Calculated properties

With LAK on r²SCAN geometries, we obtain for an O atom (bonded to 1 In and 3 Zn; 3.70 Å from the defect) at an O vacancy holding one H (charge -1; as H on metal; the missing O was bonded to 2 In and 1 Ga; nearest metals In at 1.9 Å, Ga at 1.9 Å, In at 2.1 Å, Zn at 3.9 Å and Zn at 3.9 Å) in underdense amorphous InGaZnO4 of density 5.53 g/cm³ (remark: such values missed their lab check; a learned potential made the glass; metals trap two of the electrons, and in HSE06 such forms are almost never as stable as charge +1) a ¹⁷O quadrupolar coupling constant C_Q of 2.03 MHz.